formula & case & functional & remark & result \\
\hline
H2 adsorbed on hydroxylated bixbyite In2O3(111), with 3.4 bridging OH per nm² & coverage 0.56 per nm², intact & rev-vdW-DF2//r²SCAN+rVV10 & not checked against measurements & adsorption energy E$_{ads}$ (negative = exothermic) -0.08 eV \\
pristine W(110) & reaction Mo(C6H6)2 → C12H11Mo* + H* (by C-H scission) at a full inhibitor layer of aniline (bound by aniline → C6H6N* + ½ H2; 2.0 per nm²), 1.48 nm² cell & rev-vdW-DF2//r²SCAN+rVV10 & not checked against measurements; a spectator ligand has slipped on or left its metal; a structure isn't fully relaxed; other bonds change too & adsorbed-product state energy with respect to the isolated reactants 0.29 eV \\
amorphous In-Zn-O with In:Zn = 5:1 & O atom (bonded to 3 In and 1 Zn; 2.45 Å from the defect) at an O vacancy (charge +2; the missing O was bonded to 4 In and 1 Zn; nearest metals Zn at 2.2 Å, In at 2.5 Å, In at 2.6 Å, In at 2.7 Å and In at 2.8 Å) & LAK on r²SCAN geometries & such values missed their lab check; a learned potential made the glass; the sign means little, as η is near 1 & C_Q(¹⁷O) -1.19 MHz \\
Si(100)-(2×1) with two H atoms per dimer, one at each end & Cl atom (in Cl2HSi; bonded to Si; one of 2 alike) of the adsorbed product of the step Si-H* + SiHCl3 → Si-SiHCl2* + HCl, coverage 0.85 per nm² & HSE06 ΔSCF on r²SCAN+rVV10 geometries & its lab check passed, but had no case like this; the product may have lower forms & Cl 2p3/2 core-electron binding energy (CEBE) from the adsorbate-free substrate's vacuum level on a scale anchored to one measured line 204.42 eV \\